Within LDA (VWN), Cu<sub>3</sub>AuSn<sub>4</sub>Sb<sub>4</sub> (P-43m, cubic) (remark: doubtful: it includes the strain energy of another functional's geometry) is found to have a ΔE<sub>mix</sub> vs. F-43m AuSnSb and F-43m CuSnSb of 9.424 meV atom⁻¹.

Within DFT (r2SCAN), CuAuSn<sub>2</sub>Sb<sub>2</sub> (P-4m2, tetragonal) is found to have a ΔE<sub>mix</sub> vs. F-43m AuSnSb and F-43m CuSnSb of 9.744 meV atom⁻¹.